First-principles data

[r2SCAN] amorphous InGaZnO₄ with a low mass density of 5.24 g cm⁻³, In atom (bonded to 5 O; 2.67 Å from the defect) at interstitial H (charge -1; as a hydroxyl; nearest metals Zn at 2.4 Å, In at 2.7 Å, Zn at 2.8 Å, In at 2.9 Å and In at 2.9 Å) (remark: not checked against measurements; a learned potential made the glass; it may ionize in a larger cell; metals trap two of the electrons, and in HSE06 such forms are almost never as stable as charge +1; without the cell's charged background, about 0.2 eV higher per unit of positive charge; with the core hole its sign may differ): initial-state In 1s core-level shift (CLS) from the mean In binding energy in the defect-free film = 0.14 eV, ΔE_B(In 1s, initial state) with respect to the same site in the defect-free cell = 0.17 eV